DFT results

the wet-etch step in which aqueous HF2⁻ breaks the Sn-O bond of the SnO2 cluster model Sn(OH)3-OSn(OH)3 (4 extra explicit H2O, [etchant] = 1 M, incoming ligand coordinates to the metal first) was studied in ωB97M-V/SMD//B3LYP-D4 (remark: this method missed its lab check; includes the metal's uptake of water; the metal may hold too few waters; forms with a further bridge, which can be much lower, were left out), where its E_el(product complex) − E_el(separated reactants) equals -219.7 kJ/mol.
the SiF3-OAl(OH)3⁻ Si-O bond cleaved by OH⁻ in water (cluster model of Al silicate) (plus 3 explicit H2O, etchant conc. 1 M, proceeding associatively) was studied in ωB97M-V/SMD//B3LYP-D4 (remark: this method missed its lab check; continuum solvation is poor at so high a charge; includes the metal's uptake of water; the metal may hold too few waters; forms with a further bridge, which can be much lower, were left out), where its E_el(product complex) − E_el(separated reactants) equals -124.9 kJ/mol.
the aqueous cleavage of the Si-N bond of Si(OSi(OH)3)(OH)2-NHSiH3 (a cluster model of nitride with silica on it) by OH⁻ with N(CH3)4⁺ (1 M pre-complexed etchant, +3 explicit H2O, associative route) was studied in ωB97M-V/SMD//B3LYP-D4 (remark: this method missed its lab check), where its E_el(product complex) − E_el(separated reactants) equals -142.3 kJ/mol.
the wet-etch step in which aqueous HF2⁻ breaks the Ti-O bond of the TiO2 cluster model Ti(OH)3-OTi(OH)3 (no extra explicit waters, [etchant] = 1 mol/L, route where the incoming group first coordinates the metal) was studied in ωB97M-V/SMD//B3LYP-D4 (remark: this method missed its lab check; includes the metal's uptake of water; the metal may hold too few waters; with so few waters the separated reactants lie too high, so the etchant seems too reactive; forms with a further bridge, which can be much lower, were left out), where its E_el(product complex) − E_el(separated reactants) equals -102.2 kJ/mol.
Within ωB97M-V/SMD//B3LYP-D4, the aqueous cleavage of the Si-O bond of Si(OH)-O at a corner of the cube Si8O12, whose other corners bear H (a cluster model of SiO2) by acid hydrolysis with H3O⁺ (plus 3 explicit H2O, etchant conc. 1 M, proceeding associatively) (remark: this method missed its lab check; probably too high, as the hydronium must stay beside the bond) is found to have an E_el(product complex) − E_el(separated reactants) of -18.5 kJ/mol.
Within ωB97M-V/SMD//B3LYP-D4, aqueous Si-O scission with H3PO4 as the etching species (Si(OH)F2-OSiH3 cluster for SiO2) (plus 3 explicit H2O, etchant conc. 1 M, proceeding associatively) (remark: this method missed its lab check) is found to have an E_el(product complex) − E_el(separated reactants) of -28.1 kJ/mol.
Within ωB97M-V/SMD//B3LYP-D4, aqueous-phase Si–O bond scission in the SiO2 cluster model SiF3-OSi(OH)3 by CH3COOH (plus 3 explicit H2O, etchant conc. 1 M, proceeding associatively) (remark: this method missed its lab check) is found to have an E_el(product complex) − E_el(separated reactants) of -38.0 kJ/mol.
Within ωB97M-V/SMD//B3LYP-D4, Si–N bond cleavage in Si(NHSiH3)2(NH2)-NHSiH3 (a silicon nitride cluster model) by OH⁻ with N(CH3)4⁺ in aqueous solution (1 M pre-complexed etchant, +3 explicit H2O, associative route) (remark: this method missed its lab check) is found to have an E_el(product complex) − E_el(separated reactants) of -103.3 kJ/mol.
the aqueous cleavage of the Si-N bond of Si(CH3)2(NH2)-NHSiH3 (a cluster model of SiCN) by H2PO4⁻ (3 further explicit waters, etchant at 1 mol/L, associative path) was studied in ωB97M-V/SMD//B3LYP-D4 (remark: this method missed its lab check), where its E_el(product complex) − E_el(separated reactants) equals -80.8 kJ/mol.
Within ωB97M-V/SMD//B3LYP-D4, Si–Si hydrolysis of Si(SiH3)3-SiH3 (silicon cluster model, aqueous, H3PO4-assisted) (plus 3 explicit H2O, etchant conc. 1 M, proceeding associatively) (remark: this method missed its lab check) is found to have an E_el(product complex) − E_el(separated reactants) of -57.9 kJ/mol.
Within ωB97M-V/SMD//B3LYP-D4, the HF2⁻-induced Si-Si cleavage of Si(OSiH3)(SiH3)2-SiH3 in water (a cluster model of the Si side of the Si/native oxide interface) (plus 3 explicit H2O, etchant conc. 1 M, proceeding associatively) (remark: this method missed its lab check) is found to have an E_el(product complex) − E_el(separated reactants) of -154.4 kJ/mol.
Within ωB97M-V/SMD//B3LYP-D4, OH⁻(aq) with N(CH3)4⁺(aq) cleaving the Si-Si bond of Si(OH)F-Si on an edge of a ten-atom silicon cluster capped with H modelling a (100) surface (1 M pre-complexed etchant, +3 explicit H2O, associative route) (remark: this method missed its lab check) is found to have an E_el(product complex) − E_el(separated reactants) of -193.2 kJ/mol.
the aqueous cleavage of the Si-N bond of Si(NHSiH3)2(NH2)-NHSiH3 (a cluster model of silicon nitride) by H2PO4⁻ (3 further explicit waters, etchant at 1 mol/L, associative path) was studied in ωB97M-V/SMD//B3LYP-D4 (remark: this method missed its lab check), where its E_el(product complex) − E_el(separated reactants) equals -78.4 kJ/mol.
Within ωB97M-V/SMD//B3LYP-D4, Ge–Ge bond cleavage in Ge(OH)3-GeH3 (Ge cluster model) by H2O, assisted by NH3, in aqueous solution (plus 3 explicit H2O, etchant conc. 1 M, proceeding associatively) (remark: this method missed its lab check) is found to have an E_el(product complex) − E_el(separated reactants) of -32.1 kJ/mol.
Within ωB97M-V/SMD//B3LYP-D4, the aqueous cleavage of the Ga-O bond of Ga(OH)2(H2O)-OZn(OH)(H2O)2 (a cluster model of an oxide of In, Ga, Zn or Sn, such as IGZO or ITO) by HCl (3 further explicit waters, etchant at 1 mol/L, its parts already together, a path on which the metal first binds the new group) (remark: this method missed its lab check; includes the metal's uptake of water; the metal may hold too few waters; forms with a further bridge, which can be much lower, were left out) is found to have an E_el(product complex) − E_el(separated reactants) of -107.9 kJ/mol.
Within ωB97M-V/SMD//B3LYP-D4, the wet-etch step in which aqueous OH⁻ breaks the Si-Ge bond of the SiGe cluster model SiH2(GeH3)-GeH3 (plus 6 explicit H2O, etchant conc. 1 M, proceeding associatively) (remark: this method missed its lab check) is found to have an E_el(product complex) − E_el(separated reactants) of -107.5 kJ/mol.